Task: estimate the TPSS result for HfCrSi2C4 (space group P3m1) (on the lattice of HfMoSi2C4).
Answer: total magnetic moment per atom 0.25 μB/atom

Q: What does MS-PBEl give for ordered Mo0.4W0.6N (space group P-6m2)?
A: The density of states within about 0.2 eV of the Fermi energy is 0.561 states/eV per atom.

Q: What does HSE06 hybrid DFT give for Cu3Au-type Cu3Pt (+1% uniaxial strain along [110])?
A: The volume is 12.8 Å³/atom.

Task: estimate the r2SCAN meta-GGA result for Ga2SbBi (space group I-42d).
Answer: ΔH_f -0.12 eV/atom

Task: estimate the DFT-LDA result for Ba4N2FCl (space group R-3m).
Answer: hole effective mass (harmonic mean over directions) 2.465 m_e

Q: What does r2SCAN meta-GGA give for TiSi3C4 (space group Amm2) (remark: doubtful)?
A: The electron band mass is 0.56 m_e.

Task: estimate the r2SCAN meta-GGA result for CaMgSn2O6 (space group Imm2) (remark: doubtful: the cell and its end members may not have kept one structure).
Answer: enthalpy of mixing ΔH_mix from the Imma end members CaSnO3 and MgSnO3 14.77 meV atom⁻¹

Q: What does r2SCAN+rVV10 give for ordered Ga0.4Al0.6P0.6As0.4 (space group R3m)?
A: The ΔH_f is -0.59 eV/atom.

Q: What does mBEEF give for K4CaSnSe2Te2 (space group Pm)?
A: The electron band mass is 0.84 m_e.

Task: estimate the r2SCAN meta-GGA result for MgLu2O4 (space group Fd-3m).
Answer: electron band mass 0.41 m_e

Q: What does DFT-LDA give for PbHgCu2S2Te2 (space group Fmm2)?
A: The density of states within about 0.2 eV of the Fermi energy is 0.319 states/eV per atom.

Task: estimate the DFT (PBEsol) result for Sn2Al3PtCa3 (space group P-62m).
Answer: volume 22.0 Å³/atom

Task: estimate the r2SCAN meta-GGA result for Al2Ir (space group P-62m).
Answer: volume 14.4 Å³/atom

Q: What does r2SCAN meta-GGA give for AgBa2LiP2 (space group P-6m2) (on the lattice of LiBa2AgAs2)?
A: The average nearest-neighbour interatomic distance is 2.938 angstrom and the average of the 3 shortest interatomic distances from the P site is 2.670 angstrom.

Q: What does HSEsol+SOC give for Au3Mo (space group P6_3/mmc)?
A: The density of states within about 0.2 eV of the Fermi energy is 0.596 states/eV per atom.

Task: estimate the BEEF-vdW result for SnPb7Se8 (space group Fm-3m).
Answer: calculated lowest direct bandgap 0.275 eV